crystal  symmetry  system  theory  mean outward NN displacement Δr around the defect [Å]  maximum host-atom displacement [Å]
hexagonal HfCoSn  P-62c  Co$_{\mathrm{Hf}}^{0}$ center, 36-atom supercell  PBEsol  -0.049  0.209